Computed values

RbCa₂O₆At (No. 148); PBEsol; min. optical phonon freq. at Γ (imag. as negative) 62.76 1/cm; mean high-frequency relative permittivity 3.695; direction-averaged n(0) 1.922
AgTaO3 (Pm-3m); SOGGA; min. optical phonon freq. at Γ (imag. as negative) 41.50 1/cm; mean high-frequency relative permittivity 6.783; direction-averaged n(0) 2.604; refractive index difference n_e − n_o 0.000